Simulation summary

A-site-ordered perovskite Fe4Cu3SmO12, (100) facet; r2SCAN+U (remark: 4f levels left out); ionization energy: 5.7 eV